First-principles data

Pb4SnSe5 [I4/mmm], +2.4% biaxial strain in the (001) plane, other dimensions held | PBEsol | mean distance to the nearest neighbour 3.022 Å | shortest distance from Sn to its first shell of neighbours 2.986 Å | longest distance from Sn to its first shell of neighbours 3.108 Å